Formula, Space group, Case, Method, Remark, Result, experimental value
tetragonal ordered Ta0.5Nb0.5Ru, P4mm, -, GGA-PBEsol, -, volume 15.6 Å³/atom, -
Rb6BiAs, P4/mmm, at 1.5 GPa, GGA-PBE, doubtful: the gap is so narrow that the bands may be inverted, hole mass (harmonic mean over directions) 0.920 m_e, -
tetragonal Ga6PdCe, P4/mmm, -, GGA-PBE, doubtful, density of states within about 0.2 eV of the Fermi level 1.006 states/eV per atom; spin polarisation near the Fermi level 59.03 %, -
orthorhombic ordered SnS1.5Se0.5, Pmc2_1, uniaxially strained by -1.2% along [010], DFT-LDA, doubtful, mean electron effective mass 0.31 m_e, -
trigonal AlYBN3, P3m1, -, GGA-PBEsol, -, mean electron effective mass 0.27 m_e, -
orthorhombic GeTi2O6, C222, -, SevenNet-l3i5 (machine-learned potential), -, lowest optical phonon at the zone centre (negative if imaginary) -31.91 cm⁻¹, -
fcc iridium, -, -, DFT-LDA, -, density of states within about 0.2 eV of the Fermi level 0.905 states/eV per atom; mean Fermi velocity 7.981 10⁵ m/s; shear modulus (Hill average) 248.8 GPa; Young's modulus (Hill average) 619.5 GPa; elastic constant C11 668.7 GPa; elastic constant C12 272.3 GPa, "shear modulus = 208.88 GPa (A1 (fcc)), Young's modulus = 538 GPa (293 K), C11 = 580 GPa (fcc, 298 K), C12 = 242 GPa (fcc, 298 K)"
monoclinic ordered In0.5Al0.5Sb, Cm, "(010) biaxial strain, ε = -0.75%", HSE06@PBE, -, calculated band gap 1.07 eV, -